First-principles data

Task: estimate the DFT (PBEsol) result for Cd3ZnSeTe3 in R3m (remark: without LO-TO splitting).
Answer: highest-frequency Γ mode without LO–TO splitting 212 cm⁻¹

Q: What does PET-MAD-S 1.6+D3(BJ) (machine-learned potential) give for Ga<sub>6</sub>N<sub>5</sub>P in P31m, no. 157 (remark: without LO-TO splitting)?
A: The highest-frequency Γ mode without LO–TO splitting is 664 cm⁻¹.

Q: What does PET-MAD-S 1.6 (machine-learned potential) give for LaRbO<sub>2</sub> in R3m, no. 160 (remark: without LO-TO splitting)?
A: The highest-frequency Γ mode without LO–TO splitting is 416 cm⁻¹.

Q: What does DFT (PBEsol) give for AuTa<sub>4</sub> in I4/m, no. 87 (remark: without LO-TO splitting)?
A: The highest-frequency Γ mode without LO–TO splitting is 183 cm⁻¹.

Task: estimate the SevenNet-l3i5 (machine-learned potential) result for RuMgO<sub>4</sub>F in C2/m, no. 12 (remark: without LO-TO splitting).
Answer: highest-frequency Γ mode without LO–TO splitting 892 cm⁻¹

Task: estimate the rigid-ion Morse (force field) result for Ba2ZnO3 in Pnma (remark: without LO-TO splitting).
Answer: highest-frequency Γ mode without LO–TO splitting 561 cm⁻¹

Q: What does hybrid DFT (HSE06) give for TiHfGe<sub>2</sub>Te<sub>2</sub> in P4mm, no. 99 (remark: without LO-TO splitting)?
A: The highest-frequency Γ mode without LO–TO splitting is 286 cm⁻¹.

Q: What does DFT (PBEsol) give for AuBiO2 in C2/m (remark: without LO-TO splitting)?
A: The highest-frequency Γ mode without LO–TO splitting is 645 cm⁻¹.

Q: What does DFT (r2SCAN) give for Sc<sub>2</sub>SiGe in Amm2, no. 38 (+3.38% [010]/[001] shear strain) (remark: without LO-TO splitting)?
A: The highest-frequency Γ mode without LO–TO splitting is 333 cm⁻¹.

Q: What does DFT (r2SCAN) give for cubic perovskite BaNbO3 in Pm-3m (remark: without LO-TO splitting)?
A: The highest-frequency Γ mode without LO–TO splitting is 523 cm⁻¹.

Q: What does DFT (PBEsol) give for BiAgF<sub>4</sub> in I4<sub>1</sub>/amd, no. 141 (+0.8% (001) biaxial strain) (remark: without LO-TO splitting)?
A: The highest-frequency Γ mode without LO–TO splitting is 408 cm⁻¹.

Task: estimate the DFT (LDA) result for CdPbSSe in P6<sub>3</sub>mc, no. 186 (lattice fixed to that of HgCdSSe) (remark: without LO-TO splitting).
Answer: highest-frequency Γ mode without LO–TO splitting 336 cm⁻¹

Q: What does HSE12s give for FeB in Cmcm (+6.75% shear strain between [100] and [001]) (remark: doubtful; without LO-TO splitting)?
A: The highest-frequency Γ mode without LO–TO splitting is 969 cm⁻¹.

Task: estimate the r2SCAN+rVV10 result for SnSTe in C2/m (+0.8% biaxial strain in the (100) plane) (remark: without LO-TO splitting).
Answer: highest-frequency Γ mode without LO–TO splitting 281 cm⁻¹

Q: What does DFT (r2SCAN) give for the potassium zinc selenide K2ZnSe2 in Ibam, No. 72 (remark: without LO-TO splitting)?
A: The highest-frequency Γ mode without LO–TO splitting is 223 cm⁻¹.

Task: estimate the r2SCAN+D3(BJ) result for In<sub>2</sub>Se<sub>2</sub>S in Cm, no. 8 (remark: without LO-TO splitting).
Answer: highest-frequency Γ mode without LO–TO splitting 304 cm⁻¹

Task: estimate the PET-OMAD-S (machine-learned potential) result for AlZn<sub>2</sub>AgSe<sub>4</sub> in I-42m, no. 121 (remark: without LO-TO splitting).
Answer: highest-frequency Γ mode without LO–TO splitting 354 cm⁻¹

Q: What does DFT (r2SCAN) give for Sn<sub>4</sub>SiGe<sub>3</sub> in Pmm2, no. 25 (+6.75% [001]/[100] shear strain) (remark: without LO-TO splitting)?
A: The highest-frequency Γ mode without LO–TO splitting is 351 cm⁻¹.

Task: estimate the DFT (PBEsol) result for Mo<sub>4</sub>W<sub>5</sub> in I4/mmm, no. 139 (-2% (100) biaxial strain) (remark: without LO-TO splitting).
Answer: highest-frequency Γ mode without LO–TO splitting 263 cm⁻¹

Q: What does PET-MAD-S 1.6 (machine-learned potential) give for PbHg<sub>2</sub>SSe<sub>2</sub> in P3m1, no. 156 (remark: without LO-TO splitting)?
A: The highest-frequency Γ mode without LO–TO splitting is 261 cm⁻¹.

Q: What does PET-OMAD-S (machine-learned potential) give for Pd<sub>2</sub>Pt in I4/mmm, no. 139 (remark: without LO-TO splitting)?
A: The highest-frequency Γ mode without LO–TO splitting is 202 cm⁻¹.

Q: What does DFT (r2SCAN) give for Sn<sub>3</sub>Si<sub>7</sub> in I-4m2, no. 119 (remark: without LO-TO splitting)?
A: The highest-frequency Γ mode without LO–TO splitting is 465 cm⁻¹.

Q: What does DFT (PBEsol) give for MnP-type WP in Pnma (+3% biaxial strain in the (001) plane) (remark: without LO-TO splitting)?
A: The highest-frequency Γ mode without LO–TO splitting is 414 cm⁻¹.

Task: estimate the PET-MAD-S 1.6 (machine-learned potential) result for RuHfTe in F-43m, no. 216 (remark: without LO-TO splitting).
Answer: highest-frequency Γ mode without LO–TO splitting 199 cm⁻¹

Task: estimate the DFT (r2SCAN) result for NaKO in Cmce, no. 64 (remark: without LO-TO splitting).
Answer: highest-frequency Γ mode without LO–TO splitting 414 cm⁻¹

Q: What does SevenNet-0 (machine-learned potential) give for AlInPd<sub>2</sub> in Fm-3m, no. 225 (remark: without LO-TO splitting)?
A: The highest-frequency Γ mode without LO–TO splitting is 176 cm⁻¹.

Task: estimate the DFT (PBEsol) result for ScIn5N6 in P-4m2 (remark: without LO-TO splitting).
Answer: highest-frequency Γ mode without LO–TO splitting 608 cm⁻¹

Q: What does DFT (PBEsol) give for Ba2LaTaS6 in R-3 (remark: without LO-TO splitting)?
A: The highest-frequency Γ mode without LO–TO splitting is 420 cm⁻¹.

Q: What does MACE-MPA-0 (machine-learned potential) give for Ba2Cu in I4/mmm (on the lattice of Ba2Ag) (remark: without LO-TO splitting)?
A: The highest-frequency Γ mode without LO–TO splitting is 85 cm⁻¹.

Task: estimate the DFT (PBEsol) result for ZnYAsO in P4/nmm, no. 129 (remark: without LO-TO splitting).
Answer: highest-frequency Γ mode without LO–TO splitting 503 cm⁻¹

Task: estimate the DFT (r2SCAN) result for AlGa<sub>3</sub>N<sub>4</sub> in I-42m, no. 121 (-4.5% uniaxial deformation along [001], cell otherwise fixed) (remark: without LO-TO splitting).
Answer: highest-frequency Γ mode without LO–TO splitting 762 cm⁻¹

Q: What does DFT (LDA) give for stannite Cu2HgGeS4 in I-42m (remark: without LO-TO splitting)?
A: The highest-frequency Γ mode without LO–TO splitting is 375 cm⁻¹.